Computed values

1. AlGa2P3 (Imm2, No. 44), (100)-oriented surface, 3.9 Å film: PBEsol mean nearest-neighbour distance 2.285 Å, film thickness measured between the outermost atomic centers 2.349 Å, closest atom–atom distance 2.280 Å
2. RhS4Sb, Bi_S center (next to 3 Rh) in a sheet, 4.17% Bi: PBE (remark: doubtful) vacuum work function 5.4 eV
3. GaScO3 (Cm), neutral O vacancy (next to 1 Ga and 3 Sc), 30-atom cell: PBE calculated widest DOS gap near the Fermi level E_F 1.850 eV, calculated energy separation between the highest filled and lowest empty states 1.850 eV
4. ordered GaAl0.5In0.5O3 (R3, No. 146): LDA (remark: doubtful: it includes the strain energy of another functional's geometry) energy of mixing ΔE_mix (reference states: GaAlO3 and GaInO3, both in space group R-3) 25.70 meV atom⁻¹
5. PbTe (Fm-3m, No. 225), (110)-oriented surface, 13.5 Å film: LDA IP 4.9 eV [experimental value: PbTe (Fm-3m): ionisation energy 5 eV (photoemission threshold)]
6. ferroelectric LiNbO3 (R3c, No. 161), (11-20)-oriented surface, 10.3 Å film: LDA (remark: doubtful: it includes the strain energy of another functional's geometry) surface energy per unit area 1.3 J/m2
7. LaPt2Zn3 (P6/mmm, No. 191): PBEsol enthalpy of formation -0.7 eV atom⁻¹
8. SbGaSe2Te (R3m), sheet, 3 layers: PBE+D3(BJ) mean nearest-neighbour distance 2.758 Å, height difference Δz between the highest and lowest atoms 25.45 Å, mean interlayer d-spacing 9.421 Å
9. Ge2Th3 (P4/mbm, No. 127), (101)-oriented surface, 3.6 Å film: r²SCAN mean nearest-neighbour distance 2.914 Å, film thickness measured between the outermost atomic centers 3.011 Å, closest atom–atom distance 2.869 Å
10. CrN3TiZr (Imm2, No. 44), (010)-oriented surface, 6.6 Å film: PBE mean nearest-neighbour distance 2.097 Å, film thickness measured between the outermost atomic centers 4.488 Å, closest atom–atom distance 2.021 Å
11. L10 CuNi (P4/mmm, No. 123): LDA unit-cell parameter a 2.441 Å, unit cell dimension c 3.505 Å, density ρ 9.722 g/cm³, mean nearest-neighbour distance 2.441 Å, closest atom–atom distance 2.441 Å
12. ordered In0.25Al0.75N (P3m1, No. 156): PET-OMat-S (machine-learned potential) volume 12 Å³ per atom